Ti₃Al₀.₅Ga₀.₅ (space group P6₃/mmc, hexagonal), substitutionally disordered alloy / r²SCAN / mean first-shell distance R for Ti–Al pairs: 2.84 Å / mean first-shell distance R for Ti–Ga pairs: 2.84 Å
YₓHf₁₋ₓNiAl (x = 0.238) (space group P6̄2m, hexagonal), substitutionally disordered alloy / r²SCAN / mean first-shell distance R for Y–Ni pairs: 2.82 Å / mean first-shell distance R for Y–Al pairs: 3.05 Å / mean first-shell distance R for Hf–Ni pairs: 2.72 Å / mean first-shell distance R for Hf–Al pairs: 2.98 Å
NiₓCo₁₋ₓSi₂ (x = 0.762) (space group Fm3̄m, cubic), substitutionally disordered alloy / r²SCAN / mean first-shell distance R for Ni–Si pairs: 2.32 Å / mean first-shell distance R for Co–Si pairs: 2.30 Å
La0.5Sr0.5Rh2Ge2 (space group I4/mmm), random alloy / r²SCAN / mean first-shell distance R for La–Rh pairs: 3.40 Å / mean first-shell distance R for La–Ge pairs: 3.27 Å / mean first-shell distance R for Sr–Rh pairs: 3.41 Å / mean first-shell distance R for Sr–Ge pairs: 3.29 Å